Computed values

## Gd-doped polar orthorhombic Hf₀.₅Zr₀.₅O₂ (Pca2₁) with Gd on 6.25% of cation sites and charge-compensating vacancies on 1.56% of O sites, lattice-matched to the polar phase's (111) plane under 0% biaxial strain, own minimum-energy orientation, cation disorder from a single Hf₁₅Zr₁₅Gd₂O₆₃ SQS
DFT-r2SCAN results
remark: not checked against measurements
shortest edge of the pseudocubic cell: 5.074 Å
middle edge of the pseudocubic cell: 5.116 Å
longest edge of the pseudocubic cell: 5.278 Å

## amorphous InGaZnO4 (cooled at 3 K/ps), O atom (bonded to 2 Ga and 1 Zn; 2.49 Å from the defect) at interstitial H (charge -1; as a hydroxyl; nearest metals Ga at 2.4 Å, Zn at 2.5 Å, Zn at 2.9 Å, Zn at 2.9 Å and Ga at 3.1 Å)
DFT-r2SCAN results
remark: such values missed their lab check; a learned potential made the glass; metals trap two of the electrons, and in HSE06 such forms are almost never as stable as charge +1
quadrupole coupling C_Q of ¹⁷O: 4.38 MHz
field-gradient asymmetry η: 0.40